Formula & Space group & System & Method & Remark & Result \\
\hline
MnGaTe2I & #10 & - & PET-OMat-S (machine-learned potential) & - & largest normal-mode wavenumber at the simulation cell's Brillouin-zone center 187.8 cm-1 \\
TaAlW$_5$Mo & R3m & - & PET-OMat-S (machine-learned potential) & - & formation energy 0.01 eV per atom \\
Pb4SSe2Te & P3m1 & - & PET-OMAD-S (machine-learned potential) & - & bulk elastic modulus 35 GPa \\
In2PSb & R3m & -0.8% biaxial strain in the (11-20) plane & PET-OMAD-S (machine-learned potential) & - & strain energy per atom 1.079 meV/atom; ⟨σ$_∥$⟩ (tension positive) -0.745 GPa \\
HfZrTi$_2$O$_8$ & C222 & - & SevenNet-l3i5+D3(BJ) (machine-learned potential) & - & volume 12.9 Å³/atom \\
GdGaO$_3$ & R3c & - & HSE06 & - & magnetic moment per atom 1.40 μB/atom \\
ScGe$_2$NbO$_6$ & Amm2 & - & HSE06 & - & theoretical minimum direct band gap 4.110 eV \\
CuInI$_4$ & R$\bar{3}$m & - & PBEsol & - & density of states within about 0.2 eV of the Fermi energy 0.935 states/eV per atom \\
Sc$_5$AlN$_6$ & R32 & - & HSE06 & - & theoretical minimum direct band gap 2.895 eV \\
ordered In$_{0.5}$Ga$_{1.5}$O$_3$ & Cm & - & MACE-MPA-0+D3(BJ) (machine-learned potential) & - & formation energy -2.00 eV per atom \\
Hf$_3$Nb$_2$C$_5$ & I4/mmm & - & PET-MAD-S 1.6 (machine-learned potential) & - & elastic constant C$_{44}$ 142.4 GPa; Hill-averaged Poisson ratio 0.208; polycrystalline longitudinal sound velocity 6.644 km s⁻¹; v$_t$ (polycrystal) 4.036 km s⁻¹; Θ$_D$ (elastic) 581.6 K \\
LaLuO$_3$ & P$\bar{3}$m1 & - & mBJ & doubtful & electron effective mass m* 4.45 m0 \\
Fe$_3$CoAu$_2$ & P3m1 & - & SCAN & doubtful: it includes the strain energy of another functional's geometry & formation energy 0.14 eV per atom \\
NaLiMn$_3$O$_6$ & C2 & +2% strain applied along the [100] axis & CHGNet 0.3.0 (machine-learned potential) & - & strain energy per atom 1.709 meV/atom; uniaxial stress σ (positive in tension) 2.479 GPa \\
CsK$_2$CrF$_6$ & Fm$\bar{3}$m & - & PBE+U & - & magnetic moment per atom 0.30 μB/atom \\
MnFeCo$_2$Ni$_4$ & Pmm2 & +3.6% strain applied along the [001] axis & MACE-MPA-0 (machine-learned potential) & - & strain energy per atom 8.051 meV/atom; uniaxial stress σ (positive in tension) 6.447 GPa \\